Calculated properties

[r²SCAN] IrGe [Pnma]: incompressibility = 186 GPa
[r²SCAN+rVV10] Sc2Ca2O5 [Pnma]: incompressibility = 122 GPa